Ti2Ag4Ni2B (space group I4/mmm) | r²SCAN | enthalpy of formation 0.3 eV/atom
ScCo2Pb (space group Fm-3m) | GGA-PBEsol | minimum optical phonon frequency ω_min at the Γ point (imaginary modes negative) 168.1 1/cm
In₄As₃Sb (space group Pmm2) | r²SCAN+SOC | enthalpy of formation -0.3 eV/atom
TaGa₂Al (space group I4/mmm) | r²SCAN+SOC | average volume per atom 15 A^3/atom
Hf₄Au₄InGa₃ (space group P-43m) | HSE12 | average volume per atom 21 A^3/atom
La2Ag3In (space group Cm) | PET-OMat-S (machine-learned potential) | average volume per atom 26 A^3/atom
In₄GaP₅ (space group I-4) | GGA-PBEsol | minimum optical phonon frequency ω_min at the Γ point (imaginary modes negative) 76.02 1/cm
AlIn₃Se₄ (space group Pm-3m) | r²SCAN (remark: doubtful: the cell and its end members may not have kept one structure) | ΔH_mix relative to InSe (Fm-3m) and AlSe (Fm-3m) 36.02 meV/atom
Ca₂Zn₄S₅Se (space group P3m1) | HISS | computed Eg (direct) 2.779 eV
LiAgGa₂S₄ (space group I-4), at the lattice parameters of LiAgGa₂Se₄ | HSE | computed Eg 2.7 eV
Au₂In₂TeSe₃ (space group P1) | GGA-PBEsol | K0 23 GPa
RuRhPtAl₃ (space group Amm2), -1.5% (001) biaxial strain | GGA-PBEsol | density of states N(E) averaged over approximately EF ± 0.2 eV 0.208 states/eV per atom | E_strain 7.497 meV/atom | average in-plane stress (tensile positive) -6.172 GPa
In₄P₃Sb (space group Amm2) | PET-OMat-S+D3(BJ) (machine-learned potential) | average volume per atom 28 A^3/atom
Nb₂CN (space group Imm2) | HSE | average volume per atom 11 A^3/atom
Hf₂CSi (space group P6₃/mmc) | LDA (VWN) | density of states N(E) averaged over approximately EF ± 0.2 eV 0.333 states/eV per atom
In₃Ga₃P₄Sb₂ (space group P3m1) | GGA-PBEsol | elastic stiffness coefficient c44 26.81 GPa | Voigt-Reuss-Hill Poisson ratio ν_VRH 0.278 | theoretical Vickers hardness (Hv, empirical model) 4.811 GPa | longitudinal acoustic velocity (polycrystalline average) 4.553 km/s | transverse acoustic velocity vT in polycrystalline form 2.525 km/s | θD from elastic constants 284.5 K
In₄AuSb₅ (space group Imm2) | SCAN+rVV10 | density of states N(E) averaged over approximately EF ± 0.2 eV 0.448 states/eV per atom
MgBe₂Zn₂S₅ (space group R3m) | GGA-PBEsol | θD from elastic constants 412.5 K
KCuGaBO₄ (space group I-4) | GGA-PBEsol | conduction-band effective mass 0.37 mₑ
Ta3Zr2CN4 (space group P3m1), on the lattice of Ta3Nb2CN4 | r²SCAN | computed Eg 0.0 eV
Na₂BiH (space group I4mm) | M06-HF | computed Eg 5.3 eV
PtTiCuAl (space group P4₂/mmc) | r²SCAN | enthalpy of formation -0.6 eV/atom
Ba₂Pd₂SiGe₅ (space group Amm2) | LDA | density of states N(E) averaged over approximately EF ± 0.2 eV 0.340 states/eV per atom
RaPdO₃ (space group P6₃mc) | GGA-PBEsol | mh* (harmonic average over directions) 1.771 mₑ | G_Hill 28.81 GPa | E_Hill 75.76 GPa | elastic stiffness coefficient c11 119.3 GPa | elastic stiffness coefficient c12 46.16 GPa | elastic stiffness coefficient c13 26.22 GPa